DFT results

According to TASK, Zn on Al's site near the interface of amorphous Al2O3 on amorphous InGa3Zn2O8 (5.2 Å into the amorphous Al2O3 from interface 1, at a site bonded to 6 O) (remark: one site in one model; shallow levels aren't counted) has a q(EF = E_VBM), a-InGa3Zn2O8 of 0.00 e and a stable defect charge for the Fermi level at the bottom of the conduction band of amorphous InGa3Zn2O8 of -1 e.